Computed values

## clean copper (100) surface, ordered monolayer of the phosphonic acid C4H11O3P (R-PO(OH)2 → RPO3H* + ½ H2, R = butyl)
optB88-vdW on rev-vdW-DF2 geometries results
remark: not checked against measurements; a small difference, which magnifies errors
ΔE per added molecule (3.94 → 4.51 molecules/nm², ΔE < 0 favorable): -2.9 eV

## methylated amorphous SiO2 (a model of SiOCH), with 2.8 Si-CH3 and 1.4 OH per nm², inhibitor layer of butylamine (bound by BuNH2 + OH* → C4H10N* + H2O), 1.45 nm² cell
r2SCAN+rVV10 results
remark: this method missed its lab check on layers' densities and losses; another form might fill its gaps; one patch of a glass that a learned potential made; the slab may have a lower form; this layer may not form
coverage-dependent reaction energy per added molecule (0 to 0.7 molecules per nm²): 0.10 eV
coverage-dependent reaction energy per added molecule (0.7 to 1.4 molecules per nm²): 1.20 eV

## amorphous HfO2 with 6.7 OH per nm², inhibitor layer of acetic acid (bound by AcOH + OH* → C2H3O2* + H2O), 1.19 nm² cell
ωB97M-V//r2SCAN+rVV10 results
remark: r2SCAN+rVV10 missed its lab check on layers' densities and losses; one patch of a glass that a learned potential made
coverage-dependent reaction energy per added molecule (0 to 0.8 molecules per nm²): -0.49 eV
coverage-dependent reaction energy per added molecule (0.8 to 1.7 molecules per nm²): -0.58 eV
coverage-dependent reaction energy per added molecule (1.7 to 2.5 molecules per nm²): -0.61 eV
coverage-dependent reaction energy per added molecule (2.5 to 3.3 molecules per nm²): -0.59 eV
coverage-dependent reaction energy per added molecule (3.3 to 4.2 molecules per nm²): -0.69 eV
coverage-dependent reaction energy per added molecule (4.2 to 5 molecules per nm²): -0.14 eV

## bare W(110), ordered monolayer of the alkyne C12H5F17 (R-C≡CH → RCC* + ½ H2, R = 1H,1H,2H,2H-perfluorodecyl)
rev-vdW-DF2 results
remark: not checked against measurements; a small difference, which magnifies errors
ΔE per added molecule (2.36 → 2.83 molecules/nm², ΔE < 0 favorable): -4.1 eV
ΔE per added molecule (2.83 → 3.54 molecules/nm², ΔE < 0 favorable): -5.3 eV